Computed values

Task: estimate the DD-PBE0 on HSE06 geometries result for an O monovacancy neighboring La incorporated on the Zr sublattice (VO–LaZr) in monoclinic ZrO<sub>2</sub> (charge 0, spin 1/2, on the O site with 3 Zr at a mean 2.09 Å, about C1 symmetry, nucleus: Zr with 6 O at 2.03 to 2.28 Å, with the most spin) (remark: not checked against measurements; the sign means little, as η is near 1).
Answer: e²qQ/h (⁹¹Zr) 45.8 MHz